Computed values

zincblende SiGe (F-43m), N diffusing interstitially, an ordered alloy, path: the lowest for long-range travel, charge -1
functional: PBEsol
remark: not checked against measurements
E_mig: 1.01 eV
pressure derivative of the migration barrier, dE_m/dP: -0.8 Å3
lowest slope of migration energy vs. tensile biaxial strain in the (001) plane among hop orientations: -95 meV/%
dE_m/dε for in-plane biaxial strain, (001) plane (ε > 0 in tension, max. over orientations): 205 meV/%
smallest signed change in migration barrier per unit tensile strain over all orientations, uniaxial stress along [110]: -45 meV/%
largest (most positive) strain coefficient of the migration energy among orientations, under uniaxial tension along [110]: 168 meV/%